Zr2Si (P-62m), (10-10) surface, 12.7 Å film / PBEsol / surface energy γ: 2.13 J m-2
Ir$_{3}$Zn(100) surface (No. 139), 9.6-Å-thick slab / PBEsol / surface energy γ: 2.81 J m-2